Within LAK on r2SCAN geometries, an O atom (neighbours Ga at 1.84 Å (which has 3 O), Ga at 1.98 Å (5 O), Zn at 1.98 Å (4 O); 2.78 Å from the defect) at an O vacancy holding one H (charge 0; as H on metal; the missing O was bonded to 2 Ga and 1 Zn; nearest metals Ga at 1.6 Å, Ga at 2.0 Å, Zn at 2.2 Å, Ga at 3.3 Å and Ga at 3.5 Å) in Ga-Zn-O in the amorphous phase (Ga:Zn at. ratio 1:1) (remark: not checked against measurements; a learned potential made the glass; it may ionize in a larger cell; this form is never the stable one in HSE06) is found to have a ¹⁷O isotropic hyperfine coupling constant of -79.0 MHz, a smallest-magnitude principal value of the ¹⁷O hyperfine tensor of -67.0 MHz, an intermediate-magnitude ¹⁷O A-tensor principal component of -67.0 MHz and a principal ¹⁷O hyperfine coupling constant of largest magnitude of -104 MHz. An O atom (neighbours Zn at 1.94 Å (which has 4 O), Zn at 1.96 Å (4 O), Zn at 2.04 Å (4 O), Zn at 2.05 Å (4 O); H at 2.23 Å; 2.23 Å from the defect) at interstitial H (charge 0; as H on metal; nearest metals Zn at 1.7 Å, In at 2.1 Å, Zn at 2.4 Å, Zn at 2.9 Å and In at 3.0 Å) in In-Zn-O in the amorphous phase (In:Zn at. ratio 1:1) was studied in HSE06 on r2SCAN geometries (remark: a learned potential made the glass; the structure isn't a minimum in HSE06; this form is never the stable one in HSE06), where its ¹⁷O isotropic hyperfine coupling constant equals -48.7 MHz, its smallest-magnitude principal value of the ¹⁷O hyperfine tensor equals -24.9 MHz, its intermediate-magnitude ¹⁷O A-tensor principal component equals -25.0 MHz and its principal ¹⁷O hyperfine coupling constant of largest magnitude equals -96.1 MHz. Within HSE06 on r2SCAN geometries, an O atom (neighbours Zn at 1.98 Å (which has 5 O), In at 2.07 Å (6 O), In at 2.08 Å (4 O); 2.6 Å from the defect) at an O vacancy holding one H (charge 0; as H on metal; the missing O was bonded to 3 In and 1 Zn; nearest metals Ga at 1.7 Å, In at 1.8 Å, In at 2.3 Å, Zn at 2.9 Å and In at 3.6 Å) in amorphous phase of In-Ga-Zn-O with 2:1:1 cation stoichiometry (remark: not checked against measurements; a learned potential made the glass; this form is never the stable one in HSE06) is found to have a ¹⁷O isotropic hyperfine coupling constant of -50.7 MHz, a smallest-magnitude principal value of the ¹⁷O hyperfine tensor of -38.1 MHz, an intermediate-magnitude ¹⁷O A-tensor principal component of -38.6 MHz and a principal ¹⁷O hyperfine coupling constant of largest magnitude of -75.4 MHz. An O atom (neighbours Ga at 1.85 Å (which has 4 O), Ga at 1.87 Å (4 O), In at 2.25 Å (3 O); 2.93 Å from the defect) at an O vacancy holding one H (charge 0; as H on metal; the missing O was bonded to 2 In and 1 Zn; nearest metals In at 1.8 Å, In at 2.0 Å, In at 2.6 Å, Ga at 3.2 Å and Ga at 3.3 Å) in a-InGaZnO₄ cooled at a rate of 270 × 10¹² K/s was studied in LAK on r2SCAN geometries (remark: not checked against measurements; a learned potential made the glass; this form is never the stable one in HSE06), where its ¹⁷O isotropic hyperfine coupling constant equals -76.6 MHz, its smallest-magnitude principal value of the ¹⁷O hyperfine tensor equals -65.6 MHz, its intermediate-magnitude ¹⁷O A-tensor principal component equals -65.9 MHz and its principal ¹⁷O hyperfine coupling constant of largest magnitude equals -98.2 MHz. An O atom (neighbours Zn at 2.00 Å (which has 4 O), In at 2.12 Å (4 O), In at 2.16 Å (5 O), In at 2.32 Å (5 O); 3.01 Å from the defect) at an O vacancy (charge +1; the missing O was bonded to 3 In and 1 Zn; nearest metals In at 2.2 Å, In at 2.3 Å, Zn at 2.6 Å, In at 2.6 Å and Ga at 3.3 Å) in amorphous phase of In-Ga-Zn-O with 4:1:1 cation stoichiometry was studied in LAK on r2SCAN geometries (remark: not checked against measurements; a learned potential made the glass; it may ionize in a larger cell; this form is never the stable one in HSE06), where its ¹⁷O isotropic hyperfine coupling constant equals -110 MHz, its smallest-magnitude principal value of the ¹⁷O hyperfine tensor equals -100 MHz, its intermediate-magnitude ¹⁷O A-tensor principal component equals -101 MHz and its principal ¹⁷O hyperfine coupling constant of largest magnitude equals -129 MHz. Within LAK on r2SCAN geometries, an O atom (neighbours Ga at 1.87 Å (which has 3 O), Ga at 1.88 Å (5 O), Zn at 2.26 Å (5 O), Zn at 2.37 Å (5 O); 2.94 Å from the defect) at an O vacancy holding one H (charge 0; as H on metal; the missing O was bonded to 1 In and 2 Ga; nearest metals Ga at 1.6 Å, Ga at 1.9 Å, In at 2.5 Å, Zn at 3.3 Å and In at 3.5 Å) in amorphous phase of In-Ga-Zn-O with 1:3:2 cation stoichiometry (remark: not checked against measurements; a learned potential made the glass; it may ionize in a larger cell; this form is never the stable one in HSE06) is found to have a ¹⁷O isotropic hyperfine coupling constant of -75.3 MHz, a smallest-magnitude principal value of the ¹⁷O hyperfine tensor of -67.7 MHz, an intermediate-magnitude ¹⁷O A-tensor principal component of -68.0 MHz and a principal ¹⁷O hyperfine coupling constant of largest magnitude of -90.4 MHz. An O atom (neighbours Zn at 1.87 Å (which has 4 O), Zn at 1.93 Å (4 O), Zn at 1.97 Å (4 O); 3.6 Å from the defect) at interstitial H (charge 0; as H on metal; nearest metals Zn at 1.7 Å, Zn at 1.7 Å, Ga at 2.9 Å, Zn at 3.0 Å and Zn at 3.1 Å) in Ga-Zn-O in the amorphous phase (Ga:Zn at. ratio 1:5) was studied in DFT (r2SCAN) (remark: a learned potential made the glass; the structure isn't a minimum in HSE06; this form is never the stable one in HSE06), where its ¹⁷O isotropic hyperfine coupling constant equals -14.9 MHz, its smallest-magnitude principal value of the ¹⁷O hyperfine tensor equals -0.3 MHz, its intermediate-magnitude ¹⁷O A-tensor principal component equals -0.5 MHz and its principal ¹⁷O hyperfine coupling constant of largest magnitude equals -43.9 MHz. An O atom (neighbours Ga at 1.80 Å (which has 3 O), Ga at 1.88 Å (5 O), Zn at 2.05 Å (4 O); 1.83 Å from the defect) at an O vacancy (charge +1; the missing O was bonded to 1 In, 1 Ga and 1 Zn; nearest metals Zn at 2.1 Å, In at 2.4 Å, Ga at 2.4 Å, Ga at 2.6 Å and Zn at 3.2 Å) in amorphous In-Ga-Zn oxide (In:Ga:Zn = 3:2:1) was studied in HSE06 on r2SCAN geometries (remark: not checked against measurements; a learned potential made the glass; this form is never the stable one in HSE06), where its ¹⁷O isotropic hyperfine coupling constant equals -37.6 MHz, its smallest-magnitude principal value of the ¹⁷O hyperfine tensor equals -24.9 MHz, its intermediate-magnitude ¹⁷O A-tensor principal component equals -25.6 MHz and its principal ¹⁷O hyperfine coupling constant of largest magnitude equals -62.3 MHz. Within HSE06 on r2SCAN geometries, an O atom (neighbours Zn at 2.07 Å (which has 4 O), In at 2.10 Å (5 O), Zn at 2.11 Å (5 O), In at 2.12 Å (4 O); 2.76 Å from the defect) at an O vacancy (charge +1; the missing O was bonded to 3 In and 1 Zn; nearest metals In at 2.3 Å, Zn at 2.5 Å, In at 2.5 Å, In at 2.6 Å and In at 3.0 Å) in amorphous phase of In-Ga-Zn-O with 1:3:6 cation stoichiometry (remark: not checked against measurements; a learned potential made the glass; it may ionize in a larger cell; this form is never the stable one in HSE06) is found to have a ¹⁷O isotropic hyperfine coupling constant of -87.0 MHz, a smallest-magnitude principal value of the ¹⁷O hyperfine tensor of -74.0 MHz, an intermediate-magnitude ¹⁷O A-tensor principal component of -74.0 MHz and a principal ¹⁷O hyperfine coupling constant of largest magnitude of -113 MHz. An O atom (neighbours Ga at 1.96 Å (which has 4 O), Ga at 2.01 Å (5 O), In at 2.14 Å (6 O), In at 2.48 Å (6 O); 2.43 Å from the defect) at an O vacancy (charge +1; the missing O was bonded to 3 Ga; nearest metals Ga at 1.6 Å, Ga at 1.9 Å, Ga at 2.2 Å, In at 3.2 Å and Ga at 3.7 Å) in In-Ga-O in the amorphous phase (In:Ga at. ratio 1:2) was studied in DFT (r2SCAN) (remark: not checked against measurements; a learned potential made the glass; this form is never the stable one in HSE06), where its ¹⁷O isotropic hyperfine coupling constant equals -58.7 MHz, its smallest-magnitude principal value of the ¹⁷O hyperfine tensor equals -51.1 MHz, its intermediate-magnitude ¹⁷O A-tensor principal component equals -51.3 MHz and its principal ¹⁷O hyperfine coupling constant of largest magnitude equals -73.7 MHz. Within DFT (r2SCAN), an O atom (neighbours Ga at 1.86 Å (which has 4 O), Zn at 1.99 Å (3 O), Zn at 2.00 Å (4 O), Zn at 2.03 Å (3 O); 2.91 Å from the defect) at an O vacancy (charge +1; the missing O was bonded to 4 Zn; nearest metals Zn at 1.8 Å, Zn at 2.2 Å, Zn at 2.2 Å, Zn at 2.5 Å and Zn at 3.3 Å) in Ga-Zn-O in the amorphous phase (Ga:Zn at. ratio 1:2) (remark: not checked against measurements; a learned potential made the glass; it may ionize in a larger cell; this form is never the stable one in HSE06) is found to have a ¹⁷O isotropic hyperfine coupling constant of -137 MHz, a smallest-magnitude principal value of the ¹⁷O hyperfine tensor of -129 MHz, an intermediate-magnitude ¹⁷O A-tensor principal component of -129 MHz and a principal ¹⁷O hyperfine coupling constant of largest magnitude of -151 MHz. An O atom (neighbours Ga at 1.89 Å (which has 3 O), Ga at 1.89 Å (4 O), Ga at 1.89 Å (3 O); 2.65 Å from the defect) at an O vacancy holding one H (charge 0; as H on metal; the missing O was bonded to 2 Ga and 1 Zn; nearest metals Zn at 1.9 Å, Ga at 2.0 Å, Ga at 2.5 Å, Ga at 2.7 Å and Ga at 3.2 Å) in Ga-Zn-O in the amorphous phase (Ga:Zn at. ratio 2:1) was studied in LAK on r2SCAN geometries (remark: not checked against measurements; a learned potential made the glass; this form is never the stable one in HSE06), where its ¹⁷O isotropic hyperfine coupling constant equals -78.0 MHz, its smallest-magnitude principal value of the ¹⁷O hyperfine tensor equals -61.0 MHz, its intermediate-magnitude ¹⁷O A-tensor principal component equals -62.0 MHz and its principal ¹⁷O hyperfine coupling constant of largest magnitude equals -111 MHz. An O atom (neighbours Ga at 1.85 Å (which has 4 O), Zn at 2.02 Å (4 O), In at 2.23 Å (4 O), In at 2.34 Å (6 O); 2.58 Å from the defect) at an O vacancy (charge +1; the missing O was bonded to 1 In, 1 Ga and 1 Zn; nearest metals In at 2.1 Å, Zn at 2.2 Å, Ga at 2.5 Å, Zn at 3.4 Å and Zn at 3.5 Å) in amorphous phase of In-Ga-Zn-O with 2:1:2 cation stoichiometry was studied in HSE06 on r2SCAN geometries (remark: not checked against measurements; a learned potential made the glass; it may ionize in a larger cell; this form is never the stable one in HSE06), where its ¹⁷O isotropic hyperfine coupling constant equals -53.9 MHz, its smallest-magnitude principal value of the ¹⁷O hyperfine tensor equals -43.4 MHz, its intermediate-magnitude ¹⁷O A-tensor principal component equals -43.5 MHz and its principal ¹⁷O hyperfine coupling constant of largest magnitude equals -74.7 MHz. Within DFT (r2SCAN), an O atom (neighbours Ga at 1.85 Å (which has 4 O), Ga at 1.86 Å (3 O), Zn at 2.02 Å (4 O); 3.07 Å from the defect) at an O vacancy (charge +1; the missing O was bonded to 3 Ga; nearest metals Ga at 1.7 Å, Ga at 2.7 Å, Ga at 3.2 Å, Zn at 3.3 Å and Zn at 3.4 Å) in amorphous In-Ga-Zn oxide (In:Ga:Zn = 1:2:1) (remark: not checked against measurements; a learned potential made the glass; this form is never the stable one in HSE06) is found to have a ¹⁷O isotropic hyperfine coupling constant of -65.4 MHz, a smallest-magnitude principal value of the ¹⁷O hyperfine tensor of -52.7 MHz, an intermediate-magnitude ¹⁷O A-tensor principal component of -52.7 MHz and a principal ¹⁷O hyperfine coupling constant of largest magnitude of -90.9 MHz. Within HSE06 on r2SCAN geometries, an O atom (neighbours Ga at 1.82 Å (which has 4 O), Ga at 1.87 Å (4 O), Ga at 2.00 Å (4 O); 2.22 Å from the defect) at an O vacancy (charge +1; the missing O was bonded to 2 Ga and 1 Zn; nearest metals Ga at 1.8 Å, Ga at 2.1 Å, Zn at 2.4 Å, Ga at 2.8 Å and Ga at 3.2 Å) in amorphous Ga-Zn oxide (Ga:Zn = 5:1) (remark: not checked against measurements; a learned potential made the glass; this form is never the stable one in HSE06) is found to have a ¹⁷O isotropic hyperfine coupling constant of -107 MHz, a smallest-magnitude principal value of the ¹⁷O hyperfine tensor of -96.0 MHz, an intermediate-magnitude ¹⁷O A-tensor principal component of -96.0 MHz and a principal ¹⁷O hyperfine coupling constant of largest magnitude of -130 MHz. Within DFT (r2SCAN), an O atom (neighbours Zn at 1.97 Å (which has 4 O), In at 2.09 Å (3 O), In at 2.31 Å (6 O), In at 2.40 Å (5 O); 3.37 Å from the defect) at an O vacancy holding one H (charge 0; as H on metal; the missing O was bonded to 3 In; nearest metals In at 1.7 Å, Zn at 2.4 Å, In at 2.5 Å, Zn at 2.5 Å and Zn at 3.2 Å) in In-Zn-O in the amorphous phase (In:Zn at. ratio 2:1) (remark: not checked against measurements; a learned potential made the glass; the structure isn't a minimum in HSE06; it may ionize in a larger cell; this form is never the stable one in HSE06) is found to have a ¹⁷O isotropic hyperfine coupling constant of -25.4 MHz, a smallest-magnitude principal value of the ¹⁷O hyperfine tensor of -12.7 MHz, an intermediate-magnitude ¹⁷O A-tensor principal component of -12.8 MHz and a principal ¹⁷O hyperfine coupling constant of largest magnitude of -50.7 MHz. Within DFT (r2SCAN), an O atom (neighbours Ga at 1.90 Å (which has 5 O), Ga at 2.00 Å (5 O), Ga at 2.09 Å (5 O), Ga at 2.16 Å (4 O); 2.52 Å from the defect) at an O vacancy holding one H (charge 0; as H on metal; the missing O was bonded to 3 Ga; nearest metals Ga at 1.9 Å, Ga at 2.0 Å, Ga at 2.4 Å, Ga at 3.4 Å and Ga at 3.6 Å) in amorphous Ga2O3 (remark: not checked against measurements; a learned potential made the glass; it may ionize in a larger cell; this form is never the stable one in HSE06) is found to have a ¹⁷O isotropic hyperfine coupling constant of -75.2 MHz, a smallest-magnitude principal value of the ¹⁷O hyperfine tensor of -67.2 MHz, an intermediate-magnitude ¹⁷O A-tensor principal component of -67.4 MHz and a principal ¹⁷O hyperfine coupling constant of largest magnitude of -91.0 MHz. An O atom (neighbours In at 2.12 Å (which has 4 O), In at 2.21 Å (6 O), In at 2.26 Å (5 O), In at 2.27 Å (6 O); 2.7 Å from the defect) at an O vacancy holding one H (charge 0; as H on metal; the missing O was bonded to 3 In; nearest metals In at 2.0 Å, In at 2.1 Å, In at 2.1 Å, Ga at 3.5 Å and In at 3.8 Å) in amorphous phase of In-Ga-Zn-O with 3:1:1 cation stoichiometry was studied in LAK on r2SCAN geometries (remark: not checked against measurements; a learned potential made the glass; it may ionize in a larger cell; this form is never the stable one in HSE06), where its ¹⁷O isotropic hyperfine coupling constant equals -64.2 MHz, its smallest-magnitude principal value of the ¹⁷O hyperfine tensor equals -54.3 MHz, its intermediate-magnitude ¹⁷O A-tensor principal component equals -54.8 MHz and its principal ¹⁷O hyperfine coupling constant of largest magnitude equals -83.4 MHz. An O atom (neighbours Ga at 1.94 Å (which has 3 O), Ga at 2.08 Å (5 O), In at 2.24 Å (6 O), In at 2.26 Å (6 O); 2.79 Å from the defect) at an O vacancy holding two H (charge +1; as H2; the missing O was bonded to 1 In and 2 Ga; nearest metals Ga at 1.8 Å, In at 2.1 Å, Ga at 3.0 Å, Ga at 3.0 Å and Ga at 3.2 Å) in In-Ga-O in the amorphous phase (In:Ga at. ratio 1:1) was studied in LAK on r2SCAN geometries (remark: not checked against measurements; a learned potential made the glass; it may ionize in a larger cell; this form is never the stable one in HSE06), where its ¹⁷O isotropic hyperfine coupling constant equals -46.6 MHz, its smallest-magnitude principal value of the ¹⁷O hyperfine tensor equals -39.6 MHz, its intermediate-magnitude ¹⁷O A-tensor principal component equals -39.8 MHz and its principal ¹⁷O hyperfine coupling constant of largest magnitude equals -60.5 MHz. Within LAK on r2SCAN geometries, an O atom (neighbours Zn at 1.92 Å (which has 4 O), Zn at 1.98 Å (4 O), In at 2.06 Å (5 O); 2.48 Å from the defect) at interstitial H (charge 0; as H on metal; nearest metals Zn at 1.7 Å, Zn at 1.7 Å, Zn at 2.4 Å, Zn at 2.5 Å and Zn at 2.9 Å) in amorphous In-Zn oxide (In:Zn = 1:5) (remark: a learned potential made the glass; the structure isn't a minimum in HSE06; this form is never the stable one in HSE06) is found to have a ¹⁷O isotropic hyperfine coupling constant of -33.7 MHz, a smallest-magnitude principal value of the ¹⁷O hyperfine tensor of -13.6 MHz, an intermediate-magnitude ¹⁷O A-tensor principal component of -14.0 MHz and a principal ¹⁷O hyperfine coupling constant of largest magnitude of -73.5 MHz. Within LAK on r2SCAN geometries, an O atom (neighbours Zn at 1.89 Å (which has 4 O), In at 2.05 Å (5 O), In at 2.13 Å (5 O); 2.7 Å from the defect) at an O vacancy (charge +1; the missing O was bonded to 3 In and 1 Zn; nearest metals Zn at 1.8 Å, In at 2.2 Å, In at 2.3 Å, In at 2.5 Å and In at 3.6 Å) in amorphous In-Ga-Zn oxide (In:Ga:Zn = 5:1:3) (remark: not checked against measurements; a learned potential made the glass; it may ionize in a larger cell; this form is never the stable one in HSE06) is found to have a ¹⁷O isotropic hyperfine coupling constant of -34.5 MHz, a smallest-magnitude principal value of the ¹⁷O hyperfine tensor of -29.1 MHz, an intermediate-magnitude ¹⁷O A-tensor principal component of -29.2 MHz and a principal ¹⁷O hyperfine coupling constant of largest magnitude of -45.1 MHz. An O atom (neighbours Ga at 1.85 Å (which has 3 O), Ga at 1.85 Å (4 O), Zn at 1.99 Å (4 O); 3.13 Å from the defect) at an O vacancy (charge +1; the missing O was bonded to 1 Ga and 2 Zn; nearest metals Ga at 1.8 Å, Zn at 2.0 Å, Zn at 2.3 Å, Zn at 3.1 Å and Zn at 3.1 Å) in amorphous phase of In-Ga-Zn-O with 1:1:4 cation stoichiometry was studied in DFT (r2SCAN) (remark: not checked against measurements; a learned potential made the glass; this form is never the stable one in HSE06), where its ¹⁷O isotropic hyperfine coupling constant equals -42.5 MHz, its smallest-magnitude principal value of the ¹⁷O hyperfine tensor equals -32.1 MHz, its intermediate-magnitude ¹⁷O A-tensor principal component equals -32.3 MHz and its principal ¹⁷O hyperfine coupling constant of largest magnitude equals -63.1 MHz. An O atom (neighbours Ga at 1.86 Å (which has 4 O), Zn at 2.05 Å (4 O), Zn at 2.10 Å (5 O), Ga at 2.14 Å (5 O); 5.52 Å from the defect) at an O vacancy holding one H (charge 0; as H on metal; the missing O was bonded to 2 Ga; nearest metals Ga at 1.8 Å, Ga at 2.5 Å, Zn at 2.7 Å, Ga at 2.8 Å and Zn at 3.0 Å) in amorphous In-Ga-Zn oxide (In:Ga:Zn = 1:4:1) was studied in DFT (r2SCAN) (remark: not checked against measurements; a learned potential made the glass; this form is never the stable one in HSE06), where its ¹⁷O isotropic hyperfine coupling constant equals -61.2 MHz, its smallest-magnitude principal value of the ¹⁷O hyperfine tensor equals -47.1 MHz, its intermediate-magnitude ¹⁷O A-tensor principal component equals -47.2 MHz and its principal ¹⁷O hyperfine coupling constant of largest magnitude equals -89.3 MHz. Within HSE06 on r2SCAN geometries, an O atom (neighbours Ga at 1.87 Å (which has 4 O), Zn at 2.13 Å (4 O), In at 2.20 Å (5 O), In at 2.26 Å (4 O); 2.77 Å from the defect) at an O vacancy (charge +1; the missing O was bonded to 2 In and 1 Zn; nearest metals In at 2.1 Å, In at 2.3 Å, Zn at 2.3 Å, In at 3.0 Å and In at 3.2 Å) in amorphous phase of In-Ga-Zn-O with 2:1:3 cation stoichiometry (remark: not checked against measurements; a learned potential made the glass; this form is never the stable one in HSE06) is found to have a ¹⁷O isotropic hyperfine coupling constant of -63.5 MHz, a smallest-magnitude principal value of the ¹⁷O hyperfine tensor of -53.0 MHz, an intermediate-magnitude ¹⁷O A-tensor principal component of -53.3 MHz and a principal ¹⁷O hyperfine coupling constant of largest magnitude of -84.1 MHz.